DFT results

| Formula | Case | Theory | Remark | Result |
|---|---|---|---|---|
| gas-phase reaction MoOCl4 + Si(OOH)(OSiH3)3 → Mo(OOSi(OSiH3)3)(OH)Cl4 | second reactant: a molecular model of a hydroperoxide; surface modeled: silica | transition-state theory with Eckart tunneling on ωB97M-V//ωB97X-D3(BJ) | not checked against measurements; another of the model's groups binds in the highest saddle, which may lie too low | base-10 logarithm of the high-pressure-limit probability of reaction per collision at 100 °C -21.9; base-10 logarithm of the high-pressure-limit probability of reaction per collision at 200 °C -19.1; base-10 logarithm of the high-pressure-limit probability of reaction per collision at 300 °C -17.2; base-10 logarithm of the high-pressure-limit probability of reaction per collision at 400 °C -15.8 |
| bare Mo(110) surface | reaction Mo(C6H6)2 → C12H11Mo* + H* (by C-H scission) at a full inhibitor layer of aniline (bound by aniline → C6H6N* + ½ H2; 2.6 per nm²), less one molecule per cell,, 1.54 nm² cell, gas at 10 Pa | transition-state theory on rev-vdW-DF2//r2SCAN+rVV10 | not checked against measurements; a structure isn't fully relaxed; with estimated vibrations | log10 of the reaction probability at 250 °C 0.0 |
| the gas-phase oxidative addition Rh(Me-amd)(CO) + NH3 → RhH(Me-amd)(NH2)(CO) | Me-amd: N,N'-dimethylacetamidinate | transition-state theory with Eckart tunneling on ωB97M-V//ωB97X-D3(BJ) | this method missed its lab check on rates; may be far slower at low pressure; the pair may be trapped as a complex | base-10 logarithm of the high-pressure-limit probability of reaction per collision at 100 °C -6.4; base-10 logarithm of the high-pressure-limit probability of reaction per collision at 200 °C -6.1; base-10 logarithm of the high-pressure-limit probability of reaction per collision at 300 °C -5.8; base-10 logarithm of the high-pressure-limit probability of reaction per collision at 400 °C -5.6 |
| bare Ru(0001) surface | reaction MoO2Cl2 → MoO2Cl* + Cl* at a full inhibitor layer of pyridine (bound by pyridine → pyridine*; 2.5 per nm²), less one molecule per cell,, 1.57 nm² cell, gas at 10 Pa | transition-state theory on rev-vdW-DF2//r2SCAN+rVV10 | not checked against measurements; an upper limit; with estimated vibrations | log10 of the reaction probability at 400 °C 0.0 |
| amorphous Al2O3 with 7.2 OH per nm² | reaction [C2H5O]* + Mo(NtBu)2(NMe2)2 → NMe2* + [C2H5O]Mo(NtBu)2(NMe2) (Mo(NtBu)2(NMe2)2 = bis(tert-butylimido)bis(dimethylamido)molybdenum) at a full inhibitor layer of ethanol (bound by EtOH + OH* → C2H5O* + H2O; 5.4 per nm²), 1.11 nm² cell, gas at 10 Pa | transition-state theory on ωB97M-V//r2SCAN+rVV10 | not checked against measurements; from a constrained structure, not a true saddle; one patch of a glass that a learned potential made; the constraint may raise the top; the products lie above the transition state; the slab has a lower form; with estimated vibrations | log10 of the reaction probability at 250 °C -18.3 |
| bare TiN(100) surface | reaction [C4H9O3P]H* + HfCl4 → [C4H9O3P]HfCl3* + HCl at a full inhibitor layer of butylphosphonic acid (bound by BuPO3H2 → PC4H10O3* + ½ H2; 5.6 per nm²), 1.78 nm² cell, gas at 10 Pa | transition-state theory on optB88-vdW//r2SCAN+rVV10 | not checked against measurements; from a constrained structure, not a true saddle; with estimated vibrations | log10 of the reaction probability at 250 °C -50.5 |
| bare W(110) | reaction CoCp(CO)2 → Co(C5H5)(CO)* + CO* (CoCp(CO)2 = dicarbonyl(cyclopentadienyl)cobalt), 1.13 nm² cell, gas at 10 Pa | transition-state theory on optB88-vdW//r2SCAN+rVV10 | r2SCAN+rVV10 missed its lab check on sticking probabilities; an upper limit; no saddle was found | log10 of the reaction probability at 250 °C 0.0 |
| AlF3 + SiCl3 → AlF2 + SiCl3F (abstraction, gas phase) | - | transition-state theory with Eckart tunneling on ωB97M-V//ωB97X-D3(BJ) | a lower saddle may exist | base-10 logarithm of the high-pressure-limit probability of reaction per collision at 100 °C -8.4; base-10 logarithm of the high-pressure-limit probability of reaction per collision at 200 °C -7.7; base-10 logarithm of the high-pressure-limit probability of reaction per collision at 300 °C -7.3; base-10 logarithm of the high-pressure-limit probability of reaction per collision at 400 °C -7.0 |
| hydroxylated ZrO2(-111) in the monoclinic phase, with 4.5 bridging OH/nm² | reaction O-H* + MoCl5 → O-MoCl4* + HCl at a full inhibitor layer of acetylacetone (enol) (bound by Hacac + OH* → C5H7O2* + H2O; 3.0 per nm²), 1.33 nm² cell, gas at 10 Pa | transition-state theory on r2SCAN+rVV10 | not checked against measurements; an unconfirmed saddle; with estimated vibrations | log10 of the reaction probability at 400 °C -13.9 |
| the gas-phase reaction SiCl3(CH2CH2CH3) + Si(O)(OSiH3)3 → SiCl3(CHCH2CH3) + Si(OH)(OSiH3)3 | second reactant: a molecular model of a non-bridging oxygen, which is an Si-O radical; surface modeled: silica | transition-state theory with Eckart tunneling on ωB97M-V//ωB97X-D3(BJ) | not checked against measurements; overstated, as the saddle lies below the reactants | base-10 logarithm of the high-pressure-limit probability of reaction per collision at 100 °C -5.3; base-10 logarithm of the high-pressure-limit probability of reaction per collision at 200 °C -5.9; base-10 logarithm of the high-pressure-limit probability of reaction per collision at 300 °C -6.3; base-10 logarithm of the high-pressure-limit probability of reaction per collision at 400 °C -6.5 |
| amorphous TiO2 film surface with an areal OH density of 4.1/nm² | reaction [C6H6N]* + MoCl5 → Cl* + [C6H6N]MoCl4 at a full inhibitor layer of aniline (bound by aniline + OH* → C6H6N* + H2O; 2.7 per nm²), 1.46 nm² cell, gas at 10 Pa | transition-state theory on HSE06-D3(BJ)//r2SCAN+rVV10 | not checked against measurements; from a constrained structure, not a true saddle; one patch of a glass that a learned potential made; the products lie above the transition state; with estimated vibrations | log10 of the reaction probability at 400 °C 0.0 |
| gas-phase reaction Si(CH3)2(N(CH3)2)2 + Si(OH)(OSiH3)3 → Si(CH3)2(N(CH3)2)(OSi(OSiH3)3) + HN(CH3)2 | second reactant: a molecular model of a lone silanol; surface modeled: silica | transition-state theory with Eckart tunneling on ωB97M-V//ωB97X-D3(BJ) | not checked against measurements; part of the path wasn't followed, so the barrier may be higher | base-10 logarithm of the high-pressure-limit probability of reaction per collision at 100 °C -11.9; base-10 logarithm of the high-pressure-limit probability of reaction per collision at 200 °C -11.3; base-10 logarithm of the high-pressure-limit probability of reaction per collision at 300 °C -10.9; base-10 logarithm of the high-pressure-limit probability of reaction per collision at 400 °C -10.6 |
| protolytic elimination of HF from IrF6 + HCl to form IrClF5 in the gas phase | - | transition-state theory with Eckart tunneling on ωB97M-V//ωB97X-D3(BJ) | this method missed its lab check on rates; one step's saddle wasn't found in DFT; strong spin-orbit coupling is left out | base-10 logarithm of the high-pressure-limit probability of reaction per collision at 100 °C -15.8; base-10 logarithm of the high-pressure-limit probability of reaction per collision at 200 °C -12.9; base-10 logarithm of the high-pressure-limit probability of reaction per collision at 300 °C -10.9; base-10 logarithm of the high-pressure-limit probability of reaction per collision at 400 °C -9.6 |
| Rh(acac)(CO) + CH3CH2I → Rh(C2H5)(acac)I(CO) (gas-phase oxidative addition) | acac: acetylacetonate | transition-state theory with Eckart tunneling on ωB97M-V//ωB97X-D3(BJ) | this method missed its lab check on rates; overstated, as the saddle lies below the reactants; may be far slower at low pressure; backside and radical paths weren't searched | base-10 logarithm of the high-pressure-limit probability of reaction per collision at 100 °C -2.5; base-10 logarithm of the high-pressure-limit probability of reaction per collision at 200 °C -3.3; base-10 logarithm of the high-pressure-limit probability of reaction per collision at 300 °C -3.8; base-10 logarithm of the high-pressure-limit probability of reaction per collision at 400 °C -4.1 |
| reaction of MoO2Cl2 with Si2Cl6 to form MoO2(SiCl3)Cl and SiCl4 in the gas phase | - | transition-state theory with Eckart tunneling on ωB97M-V//ωB97X-D3(BJ) | not checked against measurements | base-10 logarithm of the high-pressure-limit probability of reaction per collision at 100 °C -38.3; base-10 logarithm of the high-pressure-limit probability of reaction per collision at 200 °C -31.6; base-10 logarithm of the high-pressure-limit probability of reaction per collision at 300 °C -27.1; base-10 logarithm of the high-pressure-limit probability of reaction per collision at 400 °C -24.0 |
| gas-phase reaction HfCp2Cl2 + SiH3OH → Hf(OSiH3)Cp2Cl + HCl | second reactant: a molecular model of a lone silanol, in its smallest model; surface modeled: silica | transition-state theory with Eckart tunneling on ωB97M-V//ωB97X-D3(BJ) | not checked against measurements | base-10 logarithm of the high-pressure-limit probability of reaction per collision at 100 °C -6.7; base-10 logarithm of the high-pressure-limit probability of reaction per collision at 200 °C -6.5; base-10 logarithm of the high-pressure-limit probability of reaction per collision at 300 °C -6.4; base-10 logarithm of the high-pressure-limit probability of reaction per collision at 400 °C -6.3 |
| the gas-phase silylation Ru(MeCp)2 + SiH4 → Ru(MeCp)(SiH3) + MeCpH | MeCpH: 1-methylcyclopentadiene | transition-state theory with Eckart tunneling on ωB97M-V//ωB97X-D3(BJ) | not checked against measurements; in ωB97M-V at 300 °C it's limited by the products' separation, so only an upper bound | base-10 logarithm of the high-pressure-limit probability of reaction per collision at 100 °C -38.2; base-10 logarithm of the high-pressure-limit probability of reaction per collision at 200 °C -29.3; base-10 logarithm of the high-pressure-limit probability of reaction per collision at 300 °C -23.6; base-10 logarithm of the high-pressure-limit probability of reaction per collision at 400 °C -19.5 |
| protolytic elimination of HCl from SiCl4 + H2O2 to form SiCl3OOH in the gas phase | - | transition-state theory with Eckart tunneling on ωB97M-V//ωB97X-D3(BJ) | this method missed its lab check on rates | base-10 logarithm of the high-pressure-limit probability of reaction per collision at 100 °C -18.6; base-10 logarithm of the high-pressure-limit probability of reaction per collision at 200 °C -15.7; base-10 logarithm of the high-pressure-limit probability of reaction per collision at 300 °C -13.7; base-10 logarithm of the high-pressure-limit probability of reaction per collision at 400 °C -12.3 |
| gas-phase abstraction Al(CH3CH(CH3)O)(CH3)2 + OH → Al(CH3CH(CH3)O)(CH2)(CH3) + H2O | - | transition-state theory with Eckart tunneling on ωB97M-V//ωB97X-D3(BJ) | in ωB97M-V at 300 °C it's limited by collisions, so only an upper bound; overstated, as the saddle lies below the reactants; the pair may be trapped as a complex | base-10 logarithm of the high-pressure-limit probability of reaction per collision at 100 °C 0.0; base-10 logarithm of the high-pressure-limit probability of reaction per collision at 200 °C 0.0; base-10 logarithm of the high-pressure-limit probability of reaction per collision at 300 °C 0.0; base-10 logarithm of the high-pressure-limit probability of reaction per collision at 400 °C 0.0 |
| protolytic cleavage of a ligand from TiCl4 by CH3CH(CH3)OH yielding Ti(CH3CH(CH3)O)Cl3 and HCl in the gas phase | - | transition-state theory with Eckart tunneling on ωB97M-V//ωB97X-D3(BJ) | this method missed its lab check on rates | base-10 logarithm of the high-pressure-limit probability of reaction per collision at 100 °C -7.0; base-10 logarithm of the high-pressure-limit probability of reaction per collision at 200 °C -6.7; base-10 logarithm of the high-pressure-limit probability of reaction per collision at 300 °C -6.5; base-10 logarithm of the high-pressure-limit probability of reaction per collision at 400 °C -6.4 |
| amorphous HfO2 with 6.7 OH per nm² | reaction OH* + HCOOH → O2CH* + H2O, 1.19 nm² cell, gas at 10 Pa | transition-state theory on optB88-vdW//r2SCAN+rVV10 | r2SCAN+rVV10 missed its lab check on sticking probabilities; an upper limit; no saddle was found; one patch of a glass that a learned potential made | log10 of the reaction probability at 250 °C 0.0 |
| gas-phase reaction of Mo(CO)5 with SiH4 giving the oxidative-addition product MoH(SiH3)(CO)5 | - | transition-state theory with Eckart tunneling on ωB97M-V//ωB97X-D3(BJ) | this method missed its lab check on rates; a far lower saddle may exist; may be far slower at low pressure | base-10 logarithm of the high-pressure-limit probability of reaction per collision at 100 °C -6.4; base-10 logarithm of the high-pressure-limit probability of reaction per collision at 200 °C -5.8; base-10 logarithm of the high-pressure-limit probability of reaction per collision at 300 °C -5.3; base-10 logarithm of the high-pressure-limit probability of reaction per collision at 400 °C -5.0 |
| gas-phase reaction MoF6 + Si(NH2)(OSiH3)3 → Mo(NH2)F5 + SiF(OSiH3)3 | second reactant: a molecular model of an amino group on oxide; surface modeled: silicon oxynitride | transition-state theory with Eckart tunneling on ωB97M-V//ωB97X-D3(BJ) | not checked against measurements | base-10 logarithm of the high-pressure-limit probability of reaction per collision at 100 °C -9.9; base-10 logarithm of the high-pressure-limit probability of reaction per collision at 200 °C -9.4; base-10 logarithm of the high-pressure-limit probability of reaction per collision at 300 °C -9.2; base-10 logarithm of the high-pressure-limit probability of reaction per collision at 400 °C -8.9 |
| gas-phase ligand-exchange reaction RhCl(PF3)2 + Si2H6 → RhH(PF3)2 + SiH3SiH2Cl | - | transition-state theory with Eckart tunneling on ωB97M-V//ωB97X-D3(BJ) | not checked against measurements; overstated, as the saddle lies below the reactants; the pair may be trapped as a complex | base-10 logarithm of the high-pressure-limit probability of reaction per collision at 100 °C -0.2; base-10 logarithm of the high-pressure-limit probability of reaction per collision at 200 °C -0.2; base-10 logarithm of the high-pressure-limit probability of reaction per collision at 300 °C -0.7; base-10 logarithm of the high-pressure-limit probability of reaction per collision at 400 °C -1.4 |